Simulation summary

formula; system; functional; remark; min. O-Zr bond distance [Å]; distance from O to its farthest bonded Zr neighbor [Å]; surface–adsorbate O–Hf bond length [Å]
monoclinic ZrO2(-111) hydroxylated to 4.5 bridged OH groups/nm²; "surface O atom (bonded to 3 Zr, and to Hf of the adsorbate; 1.0 Å below the adsorbate-free surface's top heavy atom) beside intact adsorbed Hf(OMe)4, θ = 0.75 nm⁻²"; r²SCAN+rVV10; a bond of the surface opens; 2.20; 2.34; 2.13